First-principles data

Formula	Symmetry	Functional	Result	expt.
double perovskite ReBa2NaO6	-	r²SCAN+rVV10	ΔEf -2.6 eV per atom	-
InAlN2	Pna21	HSE06	theoretical band-gap energy 2.8 eV	Al0.5In0.5N (alloy, wurtzite, P63mc): optical gap = 2.56 eV (film, sputtered on sapphire, degenerate n-type 10^20-10^21 cm-3, Burstein-Moss shifted)